Formula; System; Theory; Remark; Binding energy of the Ru 3d5/2 photoemission line (zero at the Fermi level, calibrated using one measured line) [eV]; Ru 3d5/2 core-level shift with respect to the substrate line [eV]; Initial-state part of BE(Ru 3d5/2) − BE(substrate Ru 3d5/2) [eV]; Relaxation contribution to the Ru 3d5/2 chemical shift with respect to the substrate peak [eV]
Ru(0001), with a quarter layer of O in hcp hollows (2×2); "surface Ru atom (bonded to H, O and 9 Ru; 1.1 Å below the adsorbate-free surface's top heavy atom; one of 2 alike) beside reacted dicobalt hexacarbonyl tert-butylacetylene (split into C12H9Co2O6 (on O and Ru) and H (on Ru)), coverage 0.57 per nm²"; r2SCAN ΔSCF on r2SCAN+rVV10 geometries; "its lab check passed, but had no case like this; other products may be lower"; 280.05; 0.06; 0.13; -0.07